DFT results

We ran r2SCANh on Sn$_2$BeMgP$_4$ in I$\bar{4}$ and found that its high-frequency dielectric constant ε$_∞$ is 8.66, its lowest Γ-point optical vibrational wavenumber is 98 cm⁻¹ and its maximum phonon frequency ω$_{max}$ at Γ (with NAC) is 539 cm⁻¹.

When MnBaTeO$_6$ in P312 is calculated with HSE06, on the structure from r2SCAN, the high-frequency dielectric constant ε$_∞$ is 3.80.

When beta-K2SO4-type Ba$_2$SiO$_4$ is calculated with r2SCANh, the high-frequency dielectric constant ε$_∞$ is 3.25, the lowest Γ-point optical vibrational wavenumber is 48 cm⁻¹ and the maximum phonon frequency ω$_{max}$ at Γ (with NAC) is 993 cm⁻¹.

We ran r²SCAN on InLa$_3$Te$_6$ in Pnnm and found that its high-frequency dielectric constant ε$_∞$ is 11.44.